Calculated properties

rSCAN predicts that monoclinic Ag<sub>2</sub>Ga<sub>2</sub>SeS<sub>3</sub> (C2, #5) (remark: doubtful: it includes the strain energy of another functional's geometry) has an energy of mixing ΔE<sub>mix</sub> (reference states: AgGaS<sub>2</sub> and AgGaSe<sub>2</sub>, both in space group I-42d) of 3.738 meV per atom.